Computed values

We ran PBEsol on Hg3S2Se (space group Cc) and found that its computed bandgap energy is 0.00 eV.

We ran HSE06 on tetragonal CdHgTe₂ (space group P4/nmm, no. 129) (superlattice with 4/4 periodicity) and found that its computed bandgap energy is 0.00 eV.

We ran rMS-RPBEl on KRbTiCl5 (space group Pmmm) (1 + 1 superlattice) and found that its computed bandgap energy is 0.00 eV.

We ran HSE12s on tetragonal AgScS₂ (space group I4̄2d, no. 122) and found that its computed bandgap energy is 2.96 eV.

We ran r²SCAN0 on hexagonal PbMgSeTe (space group P6₃mc, no. 186) and found that its computed bandgap energy is 2.52 eV.

We ran HSE06 on cubic MgZnC (space group F4̄3m, no. 216) (superlattice with 1/1 periodicity) and found that its computed bandgap energy is 1.56 eV.

We ran HSE06 on Ca2La2Zn2Al (space group R3m) (4 + 4 superlattice) and found that its computed bandgap energy is 0.00 eV.

When Ni2AgPb (space group I4/mmm) is calculated with LDA, the computed bandgap energy is 0.00 eV.

When tetragonal SrNi₂GaSi (space group P4/nmm, no. 129) is calculated with optB88-vdW, the computed bandgap energy is 0.00 eV.

When trigonal TaTi (space group P3̄m1, no. 164) (superlattice with 2/2 periodicity) is calculated with HSE06, the computed bandgap energy is 0.00 eV.

We ran rVV10 on tetragonal CuAgSc₂S₄ (space group I4̄, no. 82) (superlattice with 1/1 periodicity) and found that its computed bandgap energy is 1.32 eV.

When hexagonal NaBC (space group P6₃/mmc, no. 194) is calculated with PBE0@PBE, the computed bandgap energy is 2.44 eV.